{"compound": "MoP", "space_group": "No. 187", "system": "Fe-for-P substitution (Fe_P)", "method": "RPBE on r2SCAN geometries", "remark": "not checked against measurements", "heat of solution of iron (references: bulk Fe and bulk P) [eV]": 2.92}
{"compound": "AlH3(N(CH3)3) adsorbed on Ir(111) precovered with 3.1 acac per nm²", "system": "1.61 nm² cell, acac: acetylacetonate", "method": "optB88-vdW//rev-vdW-DF2", "remark": "the same calculation in rev-vdW-DF2 missed its lab check on clean surfaces; a bond is so stretched that an adsorbate may be little more than its pieces; the layer rearranges into a higher form than its reference, and a lower one may exist; an adsorbed state may be short-lived; it may split as it lands; the layer has a lower arrangement that the search missed; the search may have missed a lower arrangement of the layer; the clean surface's cell may differ in width", "adsorption energy relative to that on the clean surface (positive = destabilized) [eV]": 0.95}